First-principles data

| Compound | Symmetry | Case | Theory | Remark | p-projected spin magnetization within the atom's PAW sphere [electrons] |
|---|---|---|---|---|---|
| monoclinic ZrO₂ | - | F–Si complex (F_O–Si_Zr), charge 0, spin 1/2, on the O site with 4 Zr at a mean 2.21 Å, about C1 symmetry, nucleus: O with 3 Zr at 2.08 to 2.18 Å, 2.67 Å from the atom with the most spin | HSE06 hybrid DFT | this charge is never the stable one | 0.016 |
| Hf1 O2 | Pca2₁ | Ti–Zr complex (Ti_Hf–Zr_Hf), charge +1, spin 1/2, about C1 symmetry, nucleus: O with 1 Ti at 1.88 Å, 1 Hf at 2.22 Å and 1 Zr at 2.51 Å, 2.3 Å from the atom with the most spin | HSE06 hybrid DFT | a lower, rearranged state exists; the electron may be partly the host's own | 0.290 |
| α-Al₂O₃ | - | Ga–Ge complex (Ga_Al–Ge_Al), charge 0, spin 1/2, about C3 symmetry, nucleus: O with 4 Al at 1.84 to 1.99 Å, 4.19 Å from the atom with the most spin, mean of 3 alike | HSE06 hybrid DFT | this charge is never the stable one | 0.003 |
| alpha-GaN | - | Sr substitutional on Ga (Sr_Ga), charge 0, spin 1/2, about Cs symmetry, nucleus: N with 3 Ga at 1.96 to 1.98 Å and 1 Sr at 2.32 Å, with the most spin | HSE06 hybrid DFT | - | 0.522 |
| hafnon (HfSiO₄) | - | La–La complex (La_Hf–La_Hf), charge 0, spin 1, about C1 symmetry, nucleus: O with 1 Si at 1.60 Å, 1 Hf at 2.11 Å and 1 La at 2.52 Å, 7.0 Å from the atom with the most spin | HSE06 hybrid DFT | the defect's images may have set the spin's place | 0.156 |
| Hf1 O4 Zr1 | Pc | Al–W complex (Al_Zr–W_Hf), polar orthorhombic phase, Hf and Zr in alternate (001) planes, charge +2, spin 1/2, about C1 symmetry, nucleus: O with 1 Al at 1.99 Å, 1 Zr at 2.06 Å and 1 Hf at 2.16 Å, 2.35 Å from the atom with the most spin | HSE06 hybrid DFT | - | 0.161 |
| antiferrodistortive SrTiO₃ | - | Ir substitutional on Ti (Ir_Ti), charge +1, spin 1, about C1 symmetry, nucleus: O with 1 Ir at 1.89 Å, 1 Ti at 2.11 Å and 3 Sr at 2.68 to 2.79 Å, 1.89 Å from the atom with the most spin | HSE06 hybrid DFT | some of the distortion may be the host's own | 0.200 |
| α-quartz GeO2 | P3121 | Hf on Ge's site next to a vacancy of O, charge +1, spin 1/2, about C1 symmetry, nucleus: O with 2 Ge at 1.73 to 1.77 Å, 1.77 Å from the atom with the most spin | HSE06 hybrid DFT | this charge is never the stable one | 0.056 |
| 3C-SiC | F-43m | C on Si's site next to N on C's site, 3C polytype, charge 0, spin 1/2, about C3v symmetry, nucleus: N with 3 Si at 1.77 Å, part of the defect, 2.72 Å from the atom with the most spin | HSE06 hybrid DFT | - | 0.006 |
| cubic Y2O3 | Ia-3 | F on O's site next to Zr on Y's site, charge -1, spin 1/2, on the Y site with 6 O at a mean 2.28 Å, about C1 symmetry, nucleus: O with 4 Y at 2.23 to 2.28 Å, 4.06 Å from the atom with the most spin | HSE06 hybrid DFT | - | 0.013 |
| beta-Ga₂O₃ | C2/m | Li–Zr complex (Li_Ga–Zr_Ga), charge +1, spin 1, on the Ga site with 4 O at a mean 1.84 Å and the Ga site with 6 O at a mean 2.00 Å, about C1 symmetry, nucleus: O with 1 Li at 1.95 Å and 2 Ga at 2.01 to 2.02 Å, with the most spin | HSE06 hybrid DFT | - | 0.725 |
| wurtzite AlN | P6₃mc | S–vacancy complex (S_N–V_Al), charge -1, spin 1/2, about C1 symmetry, nucleus: N with 3 Al at 1.87 to 1.89 Å, with the most spin | HSE06 hybrid DFT | - | 0.520 |
| rock salt MgO | - | Li substitutional on Mg (Li_Mg), charge 0, spin 1/2, about C4v symmetry, nucleus: O with 5 Mg at 2.14 to 2.21 Å and 1 Li at 2.30 Å, with the most spin | HSE06 hybrid DFT | HSE06, which gave the structure, may spread the hole too far | 0.536 |
| h-BN | P63/mmc | B on N's site next to B on N's site, at the measured lattice, charge +1, spin 1/2, about Cs symmetry, nucleus: N with 3 B at 1.33 to 1.44 Å, 2.73 Å from the atom with the most spin | HSE06 hybrid DFT | - | 0.066 |